Computed values

Zn4Se3Te (R3m)
functional: WC
remark: doubtful: it includes the strain energy of another functional's geometry
formation energy from the elements: -0.57 eV/atom

HfIrRhIn (I-4m2)
functional: MACE-MPA-0 (machine-learned potential)
formation energy from the elements: -0.73 eV/atom

Co<sub>3</sub>InN (Pm-3m, no. 221)
functional: RPA@PBEsol
remark: doubtful: it includes the strain energy of another functional's geometry
formation energy from the elements: 0.03 eV/atom

Ba<sub>4</sub>SbTe<sub>2</sub>Cl (I4/mmm, no. 139)
functional: AM05
formation energy from the elements: -1.68 eV/atom